[DFT (PBEsol)] hexagonal NbC in P6₃/mmc, hexagonal: mean density of states in a window of roughly ±0.2 eV centred on E_F = 0.455 states/eV per atom
[DFT (PBE)] tetragonal NbTiZrN₃ in I4mm, tetragonal: mean density of states in a window of roughly ±0.2 eV centred on E_F = 0.438 states/eV per atom
[DFT (PBE)] tetragonal SnHfGe₂O₈ in I4̄, tetragonal: crystallographic density D_x = 7.361 g cm⁻³, mean nearest-neighbour distance = 1.862 angstrom, length of lattice vector a = 4.889 angstrom, c = 10.77 angstrom, average of the 8 shortest interatomic distances from the Sn site = 2.223 angstrom
[HSE06@PBE] Ta3NbO10 in Pm, at 10 GPa: computed electronic band gap = 3.97 eV
[DFT (PBEsol)] monoclinic Ti₆CN₅ in P2/m, monoclinic, -3% [010] uniaxial strain: mean density of states in a window of roughly ±0.4 eV centred on E_F = 0.370 states/eV per atom, total energy per atom referenced to zero strain = 12.78 meV atom⁻¹, longitudinal stress in uniaxial tension (+) or compression (−) = -14.61 GPa
[PET-OMat-S+D3(BJ) (machine-learned potential)] orthorhombic Mg₅S₃SeTe in Imm2, orthorhombic (remark: without LO-TO splitting): highest-frequency Γ mode without LO–TO splitting = 377 1/cm
[DFT-LDA] CoNi3Ge4 in R3, on the lattice of CoNi3Si4: computed electronic band gap = 0.00 eV
[r2SCANh] zincochromite (Cr₂ZnO₄), -2.4% biaxial strain parallel to (001) (remark: not the ground state): net magnetic moment μ = 0.86 μB per atom
[r2SCAN meta-GGA] Mn4FeGaO7 in P63/mmc: net magnetic moment μ = 0.00 μB per atom
[PBE0] 2H-CuInO2 in P63/mmc, +3.6% shear strain between [11-20] and [0001]: computed lowest direct bandgap = 3.182 eV
[mBJ] monoclinic Sc₂GeSiO₇ in Cm, monoclinic: electron effective mass = 3.02 m₀
[PET-MAD-S 1.6 (machine-learned potential)] InAlN2 in P3m1, +3.6% shear strain between [1-100] and [0001]: total energy per atom referenced to zero strain = 3.269 meV atom⁻¹, shearing stress (τ) = 2.304 GPa